Simulation summary

HfZr2O(010) surface in Pnna by r2SCAN -> E_surf 1.93 J/m^2